With HSE06 (partly with r2SCAN force constants) + T-matrix and Boltzmann transport, we obtain for Mo(Si) in 4H-SiC (quasicubic Si position in the 4H lattice, charge q = +1, 1 unpaired e⁻, free-carrier scattering omitted, directional avg.) (remark: the same calculation in r2SCAN missed its lab check on dopants that give free carriers; the defect's scattering is probably a little low; leaves out scattering by the defect's spin or reorientation; rough, as it's largely extrapolated to long waves; rough, as its electronic state depends on the k-points; the force constants are rough) a κ_lat(300 K) at a defect concentration of 1×10²¹ cm⁻³ of 59.5 W/m-K.
With HSE06 (partly with r2SCAN force constants) + T-matrix and Boltzmann transport, we obtain for Ag(Zn) in rhombohedral ZnInGaO4 (R3m, no. 160) (ordered approximant, 1e20 defects/cc, each with charge +1, excl. free-carrier scattering, directional avg.) (remark: the same calculation in r2SCAN missed its lab check on dopants that give free carriers; the real, disordered material conducts heat much less well) a phonon thermal conductivity at 300 K with the defect's mass mismatch but unchanged force constants of 22.8 W/m-K.